Computed values

At the harmonic transition-state theory on rev-vdW-DF2 level, the elementary step HCOOH* → HCOO* + H* on C₆H₆-covered Mo(110) with 1.7 preadsorbed C₆H₆ per nm² (surface cell area 1.75 nm²) (remark: this method missed its lab check on clean surfaces' barriers; any barrier to entering the layer is left out) shows a log10 γ (reaction probability per gas-phase collision with the surface, no blocking by the layer, 300 °C) of 0.0.
At the harmonic transition-state theory on RPBE//rev-vdW-DF2 level, Co(CH₂CHCH₂)(CO)₃(ads) → Co(CO)₃(ads) + CH₂CHCH₂(ads) on the Si-terminated (111) surface of CoSi₂ at a CH₃ precoverage of 5.4 nm⁻² (surface cell area 1.49 nm²) (remark: the barrier may be far too high, as the path may not begin at the reactant's lowest pose; the surface itself rearranges; a lower path may have been missed; may be too fast, as any rise to the separated fragments isn't counted) shows a log10 γ (reaction probability per gas-phase collision with the surface, no blocking by the layer, 300 °C) of -19.2.
According to harmonic transition-state theory on RPBE//rev-vdW-DF2, the dissociation of adsorbed HI into adsorbed H and I on Ir(111) with 7.8 preadsorbed CO per nm² (surface cell area 1.03 nm²) (remark: the layer rearranges into a higher form than its reference, and a lower one may exist; any barrier to entering the layer is left out; the saddle is mainly another motion than the bond's breaking) has a log10 γ (reaction probability per gas-phase collision with the surface, no blocking by the layer, 300 °C) of -9.9.
At the harmonic transition-state theory on RPBE//rev-vdW-DF2 level, the reaction Rh(CH2CHCH2)(CO)2* → Rh(CO)2* + CH2CHCH2* on Si-terminated MnP-type RhSi(011) (axes b < a < c) precovered with 20.2 Rh per nm² (surface cell area 1.58 nm²) (remark: the surface itself rearranges; may be too fast, as any rise to the separated fragments isn't counted) shows a log10 of the probability of reaction per surface impingement from the gas at 300 °C of 0.0.
At the harmonic transition-state theory on RPBE//rev-vdW-DF2 level, the transfer of one hydrogen atom from CH₃CH₂OH* to the surface, leaving CH₃CHOH*, on Rh(111) initially covered with 1.9 EtCp groups/nm² (surface cell area 1.57 nm²) (remark: any barrier to entering the layer is left out) shows a log10 γ (reaction probability per gas-phase collision with the surface, no blocking by the layer, 300 °C) of -9.8.
At the harmonic transition-state theory on RPBE//rev-vdW-DF2 level, the reaction Ru(Me-amd)2(CO)2* → Ru(CH3NC(CH3)NCH2)(Me-amd)(CO)2* + H* on Ru(0001) precovered with 15.7 Zn per nm² (1.59 nm² cell, Me-amd: N,N'-dimethylacetamidinate) (remark: may be too fast, as any rise to the separated fragments isn't counted) shows a log10 of the probability of reaction per surface impingement from the gas at 300 °C of -21.3.
According to harmonic transition-state theory on rev-vdW-DF2, the reaction SiH3N(CH3)2* → N(CH3)2* + SiH3* on Si-terminated IrSi(011) (axes b < a < c) precovered with 5.1 F per nm² (1.57 nm² cell) (remark: this method missed its lab check on clean surfaces' barriers; the surface itself rearranges; any barrier to entering the layer is left out; only an estimate, as no saddle converged; may be too fast, as any rise to the separated fragments isn't counted) has a log10 γ (reaction probability per gas-phase collision with the surface, no blocking by the layer, 300 °C) of -3.6.
According to harmonic transition-state theory on r²SCAN+rVV10//rev-vdW-DF2, the reaction AlCl3* → AlCl2* + Cl* on Al-terminated RuAl(100) precovered with 2.5 Me-amd per nm² (1.61 nm² cell, Me-amd: N,N'-dimethylacetamidinate) (remark: the same calculation in rev-vdW-DF2 missed its lab check on clean surfaces' barriers; the barrier may be too high, as the path starts above the reactants' lowest state; the saddle has no imaginary mode on a rigid slab; may be too fast, as any rise to the separated fragments isn't counted) has a log10 γ (reaction probability per gas-phase collision with the surface, no blocking by the layer, 300 °C) of 0.0.
According to harmonic transition-state theory on r²SCAN+rVV10//rev-vdW-DF2, Ni(CH₂CHCH₂)₂* → Ni(CH₂CHCH₂)* + CH₂CHCH₂* on the Al/Ni-terminated NiAl(110) surface with 12.8 preadsorbed Al atoms/nm² (surface cell area 0.94 nm²) (remark: the same calculation in rev-vdW-DF2 missed its lab check on clean surfaces' barriers; the surface itself rearranges; may be too fast, as any rise to the separated fragments isn't counted) has a log10 of the probability of reaction per surface impingement from the gas at 300 °C of 0.0.
At the harmonic transition-state theory on optB88-vdW//rev-vdW-DF2 level, Si₂H₆* → 2 SiH₃* over Si-terminated tetragonal MoSi₂(112) bearing 5.6 I atoms/nm² (surface cell area 1.24 nm²) (remark: the same calculation in rev-vdW-DF2 missed its lab check on clean surfaces' barriers; the barrier may be far too high, as the path may not begin at the reactant's lowest pose; the surface itself rearranges; the layer rearranges into a higher form than its reference, and a lower one may exist; the search may have missed a lower arrangement of the layer) shows a log10 γ (reaction probability per gas-phase collision with the surface, no blocking by the layer, 300 °C) of -17.4.
According to harmonic transition-state theory on rev-vdW-DF2, the reaction Cu(P(CH3)3)(acac)* → Cu(P(CH3)3)* + acac* on Al-terminated θ-CuAl2(001) precovered with 16.4 H per nm² (1.83 nm² cell, acac: acetylacetonate) (remark: this method missed its lab check on clean surfaces' barriers; the surface itself rearranges; the layer rearranges into a higher form than its reference, and a lower one may exist; may include a further rebuilding of the surface; may be too fast, as any rise to the separated fragments isn't counted; further bonds break past the saddle) has a log10 γ (reaction probability per gas-phase collision with the surface, no blocking by the layer, 300 °C) of 0.0.
According to harmonic transition-state theory on rev-vdW-DF2, the reaction TaI5* → TaI4* + I* on Si-terminated TaSi2(10-12) precovered with 3.9 N(CH3)2 per nm² (1.53 nm² cell) (remark: this method missed its lab check on clean surfaces' barriers; the surface itself rearranges; may be too fast, as any rise to the separated fragments isn't counted) has a log10 γ (reaction probability per gas-phase collision with the surface, no blocking by the layer, 300 °C) of -2.1.